DFT results

[DSH] C12H12N2S2 (No. 2): theoretical direct band gap = 5.139 eV
[r²SCAN] LaMgNO (No. 29): bulk modulus K = 102 GPa
[r²SCAN] HfSiC2 (No. 160), +2.25% [0001] uniaxial strain, lateral dimensions fixed: theoretical direct band gap = 1.189 eV
[GGA-PBEsol] PdRh6Mg (No. 12): average Pd-site bond length (12 nearest neighbors) = 2.701 Å